DFT results

| Formula | Space group | Case | Theory | Remark | Hole conductivity effective mass (directional harmonic mean) [m_e] |
|---|---|---|---|---|---|
| InGaZnO4 | R3m | -0.75% biaxial strain in the (0001) plane | r2SCAN | doubtful | 1.201 |